crystal; system; method; remark; result
amorphous In-Ga oxide (In:Ga = 1:5); "Ga atom (bonded to 5 O and 1 H; to 6 O without the defect; 2.13 Å from the defect) at an O vacancy holding one H (charge +1; as H on metal; the missing O was bonded to 3 Ga; nearest metals Ga at 2.0 Å, Ga at 2.1 Å, Ga at 2.2 Å, In at 3.5 Å and In at 3.7 Å)"; LAK on r2SCAN geometries; "such values missed their lab check; a learned potential made the glass; the sign means little, as η is near 1"; ⁷¹Ga quadrupole coupling constant (C_Q) -12.6 MHz
a-InGaO (In:Ga = 3:1); "Ga atom (bonded to 4 O; 3.67 Å from the defect) at interstitial H (charge -1; as H on metal; nearest metals Ga at 1.7 Å, In at 2.0 Å, Ga at 2.6 Å, In at 3.6 Å and Ga at 3.7 Å)"; LAK on r2SCAN geometries; "such values missed their lab check; a learned potential made the glass; usually not the lowest form at this charge"; ⁷¹Ga quadrupole coupling constant (C_Q) -20.4 MHz
amorphous phase of In-Ga-Zn-O with 2:3:1 cation stoichiometry; "Ga atom (bonded to 5 O; to 4 O without the defect; 2.44 Å from the defect) at interstitial H (charge -1; as a hydroxyl; nearest metals Ga at 2.4 Å, Zn at 2.6 Å, In at 2.8 Å, Ga at 3.0 Å and Ga at 3.1 Å)"; DFT-r2SCAN; "such values missed their lab check; a learned potential made the glass; metals trap two of the electrons, and in HSE06 such forms are almost never as stable as charge +1; includes a lasting rearrangement of the glass; the sign means little, as η is near 1"; "⁷¹Ga quadrupole coupling constant (C_Q) 26.1 MHz; electric-field-gradient (EFG) asymmetry η 0.92"
amorphous Ga-Zn oxide (Ga:Zn = 2:1); Ga atom (bonded to 4 O at 1.83 to 1.91 Å), defect-free, quenched sample 3; DFT-r2SCAN; "such values missed their lab check; a learned potential made the glass; the sign means little, as η is near 1"; "⁷¹Ga quadrupole coupling constant (C_Q) -15.1 MHz; electric-field-gradient (EFG) asymmetry η 0.97"
amorphous phase of In-Ga-Zn-O with 1:2:1 cation stoichiometry; Ga atom (bonded to 4 O at 1.80 to 1.89 Å) (the lower in coupling of 2 such), defect-free, melt-quenched sample 5; HSE06 on r2SCAN geometries; "such values missed their lab check; a learned potential made the glass"; ⁷¹Ga quadrupole coupling constant (C_Q) 18.2 MHz
amorphous phase of In-Ga-Zn-O with 1:4:1 cation stoichiometry; "Ga atom (bonded to 6 O; 2.66 Å from the defect) at interstitial H (charge -1; as a hydroxyl; nearest metals Ga at 2.3 Å, Ga at 2.5 Å, Ga at 2.5 Å, Ga at 2.6 Å and Ga at 2.7 Å)"; HSE06 on r2SCAN geometries; "such values missed their lab check; a learned potential made the glass; it may ionize in a larger cell; metals trap two of the electrons, and in HSE06 such forms are almost never as stable as charge +1"; ⁷¹Ga quadrupole coupling constant (C_Q) 14.6 MHz
amorphous In-Ga-Zn oxide (In:Ga:Zn = 1:3:2); "Ga atom (bonded to 5 O; 3.94 Å from the defect) at an O vacancy (charge +2; the missing O was bonded to 1 In and 2 Ga; nearest metals In at 2.2 Å, Ga at 2.4 Å, Ga at 2.8 Å, Ga at 2.9 Å and Zn at 3.0 Å)"; HSE06 on r2SCAN geometries; "such values missed their lab check; a learned potential made the glass"; ⁷¹Ga quadrupole coupling constant (C_Q) -17.4 MHz
a-GaZnO (Ga:Zn = 1:2); "Ga atom (bonded to 4 O; 3.68 Å from the defect) at an O vacancy (charge +2; the missing O was bonded to 3 Zn; nearest metals Zn at 2.1 Å, Zn at 2.7 Å, Zn at 2.7 Å, Ga at 3.2 Å and Zn at 3.3 Å)"; LAK on r2SCAN geometries; "such values missed their lab check; a learned potential made the glass; includes a lasting rearrangement of the glass"; ⁷¹Ga quadrupole coupling constant (C_Q) 12.6 MHz